Simulation summary

* NbMoSi (P-62m): DFT-r2SCAN modulus of rigidity 122 GPa, tensile modulus 310 GPa, Poisson coefficient 0.28, ρ 7.81 g/cc, bulk modulus 229 GPa, universal anisotropy 0.12
* La8Cu7O19 (C2/c): DFT-r2SCAN modulus of rigidity 62.9 GPa, tensile modulus 165 GPa, Poisson coefficient 0.31, ρ 6.97 g/cc, bulk modulus 146 GPa, universal anisotropy 0.14
* LaI₂ (No. 139): r²SCAN+rVV10 modulus of rigidity 17.7 GPa, tensile modulus 43.3 GPa, Poisson coefficient 0.22, ρ 6.01 g/cc, bulk modulus 21.6 GPa, universal anisotropy 2.1
* BaLa2Ti3O10 (Cmcm): DFT-r2SCAN modulus of rigidity 69.7 GPa, tensile modulus 179 GPa, Poisson coefficient 0.28, ρ 5.60 g/cc, bulk modulus 132 GPa, universal anisotropy 0.79
* Al₁₆Ir₇Mg₆ (No. 225): DFT-r2SCAN modulus of rigidity 68.9 GPa, tensile modulus 178 GPa, Poisson coefficient 0.29, ρ 6.93 g/cc, bulk modulus 140 GPa, universal anisotropy 0.46
* ZnNi₂Sc₂ (No. 15): DFT-r2SCAN modulus of rigidity 33.2 GPa, tensile modulus 90.5 GPa, Poisson coefficient 0.36, ρ 5.77 g/cc, bulk modulus 111 GPa, universal anisotropy 0.48
* K2RuONBr5 (Pnma): r²SCAN+rVV10 modulus of rigidity 7.7 GPa, tensile modulus 20.1 GPa, Poisson coefficient 0.31, ρ 3.82 g/cc, bulk modulus 17.6 GPa, universal anisotropy 0.21
* TaS₅ (No. 11): r²SCAN+rVV10 modulus of rigidity 18.0 GPa, tensile modulus 45.9 GPa, Poisson coefficient 0.27, ρ 4.41 g/cc, bulk modulus 28.1 GPa, universal anisotropy 8.2
* Au₂Cu₃La₂ (No. 12): DFT-r2SCAN modulus of rigidity 25.0 GPa, tensile modulus 67.8 GPa, Poisson coefficient 0.36, ρ 9.61 g/cc, bulk modulus 77.7 GPa, universal anisotropy 0.62
* Cu₅Ti (No. 216): DFT-r2SCAN modulus of rigidity 68.0 GPa, tensile modulus 179 GPa, Poisson coefficient 0.31, ρ 8.10 g/cc, bulk modulus 158 GPa, universal anisotropy 0.11
* Ba4AsPO (Cmcm): r²SCAN+rVV10 modulus of rigidity 23.6 GPa, tensile modulus 60.2 GPa, Poisson coefficient 0.28, ρ 4.99 g/cc, bulk modulus 44.7 GPa, universal anisotropy 0.35
* In₅PdTi₄ (No. 123): DFT-r2SCAN modulus of rigidity 55.9 GPa, tensile modulus 141 GPa, Poisson coefficient 0.26, ρ 7.68 g/cc, bulk modulus 97.1 GPa, universal anisotropy 0.64
* C17H23Cl2N3O2Zn (P1): r²SCAN+rVV10 modulus of rigidity 5.8 GPa, tensile modulus 14.7 GPa, Poisson coefficient 0.28, ρ 1.60 g/cc, bulk modulus 10.6 GPa, universal anisotropy 1.8
* C₂₁H₁₈O₇ (No. 1): r²SCAN+rVV10 modulus of rigidity 5.5 GPa, tensile modulus 14.5 GPa, Poisson coefficient 0.31, ρ 1.53 g/cc, bulk modulus 11.5 GPa, universal anisotropy 2.3
* Ga₃Ir₄MnY₂ (No. 115): DFT-r2SCAN modulus of rigidity 33.3 GPa, tensile modulus 92.9 GPa, Poisson coefficient 0.40, ρ 11.2 g/cc, bulk modulus 149 GPa, universal anisotropy 0.77
* Pd₇Mg₁₂Ca₂ (No. 174): DFT-r2SCAN modulus of rigidity 21.3 GPa, tensile modulus 57.5 GPa, Poisson coefficient 0.35, ρ 4.46 g/cc, bulk modulus 63.3 GPa, universal anisotropy 0.85